a free-standing (0001) film of 6 cation layers cut from hexagonal (P-3m1) La2O3 (indexed on a 3.9 × 3.9 × 6.1 Å cell, 2×2 cell, bare, doped with 1 Hf for La and 1 N for O per 53 Å² cell, dopants in the outermost cation layer) was studied in one-shot HSE06 on r2SCAN+rVV10 orbitals and geometries (remark: not checked against measurements; includes a lasting rearrangement of the host), where its solution energy (taking up monoclinic HfO2 and NH3 and giving off hexagonal La2O3 and H2O) equals 2.365 eV per Hf.
a vacuum-separated ZrO2 (101) slab containing 6 cation planes and constructed from the tetragonal structure (space group P42/nmc) (Miller indices on a 3.6 × 3.6 × 5.2 Å lattice, bare, 1 Hf dopant(s) on Zr sites per 45 Å², dopants in the first cation plane) was studied in PBEsol on r2SCAN+rVV10 geometries (remark: not checked against measurements), where its solution energy (taking up monoclinic HfO2 and giving off monoclinic ZrO2) equals 0.140 eV per Hf and its change on doping in the vacuum-level step (face near the dopants minus far face) equals 0.04 eV.